DFT results

| compound | case | theory | Al-N Wiberg bond order (bond to the leaving group) | intrinsic atomic orbital (IAO) charge on the Al center [e] | net atomic charge of the leaving N from IAO population analysis [e] |
|---|---|---|---|---|---|
| second transition state (TS2) in the mechanism by which HCl cleaves the Al–N bond of Al(OH)F(H2O)-NHAl(OH)2(H2O) (a cluster representing AlN) in water | 3 further explicit waters, etchant at 1 mol/L, its parts already together, a path on which the metal first binds the new group; at this point: Al-N breaks and H transfer | ωB97M-V/SMD//B3LYP-D4 | 0.06 | 1.42 | -1.10 |